Computed values

LDA gives In on the Se site (InSe) in MgSe₂O₅ (magnesium diselenite) [Pbcn, orthorhombic] (1 in 8) (remark: doubtful: it includes the strain energy of another functional's geometry) an energy of substitution of 0.68 eV. RPBE predicts that Co on the Fe site (CoFe) (site 1 of 2) in LaBiFe₂O₆ [R3, rhombohedral] (1 in 6) (remark: doubtful: it includes the strain energy of another functional's geometry) has an energy of substitution of 1.43 eV. GGA-PBEsol gives Te substituting for Sb in In2PSb [R3m] (1 in 7) an energy of substitution of -0.12 eV. PET-OMat-S (machine-learned potential) gives Pb substituting for Nb in TaNb2C3 [P-3m1] (1 in 8) an energy of substitution of 7.57 eV. PET-MAD-S 1.6 (machine-learned potential) gives Ge substituting for Sb in CuPt-ordered In2AsSb [R3m] (1 in 7) an energy of substitution of 0.79 eV. PET-OMat-S (machine-learned potential) gives Sb substituting for Te (site 2 of 3) in Ga4Te3Se [P3m1] (1 in 12) (remark: doubtful: it includes the strain energy of another functional's geometry) an energy of substitution of 1.18 eV. PET-OMat-S (machine-learned potential) gives Sb on the Zn site (SbZn) (site 1 of 4) in MgBeZn₄Se₆ [P3m1, trigonal] (1 in 12) an energy of substitution of 2.76 eV. r²SCAN predicts that H on the O site (HO) (site 3 of 4) in LiTi₂O₄ [Imm2, orthorhombic] (1 in 20) has an energy of substitution of 5.34 eV. SevenNet-l3i5 (machine-learned potential) predicts that P on the O site (PO) in ordered Sr₀.₅Ca₀.₅O [R3̄m, rhombohedral] (1 in 14) has an energy of substitution of 5.75 eV. GGA-PBEsol gives Sn on the Ga site (SnGa) (site 2 of 2) in BaGa₂ [P4/nmm, tetragonal] (1 in 16) an energy of substitution of -0.22 eV. PET-MAD-S 1.6 (machine-learned potential) gives Ge substituting for As in TaNbAsP [Imm2] (1 in 9) an energy of substitution of 0.73 eV. GGA-PBEsol predicts that Pt on the Fe site (PtFe) in C15 HfFe₂ (1 in 16) (remark: doubtful: it includes the strain energy of another functional's geometry) has an energy of substitution of -0.82 eV. GGA-PBEsol predicts that W on the Ta site (WTa) in ScTaC₂ [R3̄m, rhombohedral] (1 in 7) has an energy of substitution of 1.03 eV. PBE+D3(BJ) predicts that Sr on the K site (SrK) in ordered Rb₀.₅K₀.₅Cl [P4/mmm, tetragonal] (1 in 8) (remark: doubtful: it includes the strain energy of another functional's geometry) has an energy of substitution of 1.15 eV. PET-OMAD-S (machine-learned potential) gives Bi on the S site (BiS) (site 1 of 4) in TaMoS₄ [P3̄m1, trigonal] (1 in 24) (remark: doubtful: it includes the strain energy of another functional's geometry) an energy of substitution of 1.93 eV. GGA-PBEsol predicts that Ge substituting for Al in GaAlPSb [R3m] (1 in 7) has an energy of substitution of 0.88 eV. SevenNet-l3i5 (machine-learned potential) gives N substituting for O (next to 1 Hf and 2 Sn) in HfSnO4 [Cmmm] (1 in 16) an energy of substitution of 4.77 eV. r2SCAN+rVV10 predicts that Se on the Te site (SeTe) in ordered MoS₁.₅Te₀.₅ [P3m1, trigonal] (1 in 4) (remark: doubtful: it includes the strain energy of another functional's geometry) has an energy of substitution of -1.04 eV. LDA gives Sb substituting for Te in cinnabar CdTe [P3121] (1 in 12) (remark: doubtful: it includes the strain energy of another functional's geometry) an energy of substitution of 1.14 eV. GGA-PBE gives Sr substituting for K in KNbO3 [P4mm] (1 in 8) (remark: doubtful: it includes the strain energy of another functional's geometry) an energy of substitution of -2.22 eV. PET-OMat-S+D3(BJ) (machine-learned potential) gives In on the Mg site (InMg) in ordered Mg₀.₅Zn₀.₅Sn₀.₅Ge₀.₅O₃ [R3, rhombohedral] (1 in 4) an energy of substitution of 3.42 eV. LDA gives Al on the Zn site (AlZn) in ordered LiZnAs₀.₂₅P₀.₇₅ [P4̄3m, cubic] (1 in 8) (remark: doubtful) an energy of substitution of 0.83 eV. PET-OMat-S (machine-learned potential) gives Sb on the Sn site (SbSn) in SnGe₂ [P3̄m1, trigonal] (1 in 8) an energy of substitution of 0.05 eV. GGA-PBEsol predicts that Cd substituting for Mg in MgGa3 [P63/mmc] (1 in 6) has an energy of substitution of 0.59 eV. PET-OMAD-S (machine-learned potential) gives Cd on the Zn site (CdZn) in Hg₂ZnTe₃ [Cm, monoclinic] (1 in 5) an energy of substitution of 0.04 eV. r2SCAN+rVV10 gives Pb on the Al site (PbAl) (site 2 of 3) in ordered Ga₀.₅Al₀.₅P [P3m1, trigonal] (1 in 9) (remark: doubtful: it includes the strain energy of another functional's geometry) an energy of substitution of 2.78 eV. r²SCAN predicts that Ga on the Si site (GaSi) in HfSiO₄ (hafnium silicate) [F4̄3m, cubic] (1 in 4) (remark: doubtful: it includes the strain energy of another functional's geometry) has an energy of substitution of 6.40 eV. SevenNet-l3i5+D3(BJ) (machine-learned potential) gives Sb on the Te site (SbTe) (site 2 of 3) in ordered MoSe₁.₂₅Te₀.₇₅ [P3m1, trigonal] (1 in 9) an energy of substitution of 0.49 eV. LDA gives Se substituting for Te (site 2 of 5) in Li2SiMoTe6 [Cm] (1 in 18) (remark: doubtful: it includes the strain energy of another functional's geometry) an energy of substitution of -0.65 eV. MACE-MPA-0 (machine-learned potential) predicts that In on the Ge site (InGe) in Sn₂HfGeN₄ [Cm, monoclinic] (1 in 4) has an energy of substitution of 0.60 eV. GGA-PBEsol gives Si on the Sb site (SiSb) (next to 4 Al) in GaAl₂Sb₃ [I4̄m2, tetragonal] (1 in 15) an energy of substitution of 1.01 eV. MACE-MPA-0 (machine-learned potential) predicts that B substituting for Si in stishovite (SiO2) [P42/mnm] (1 in 8) has an energy of substitution of 4.21 eV.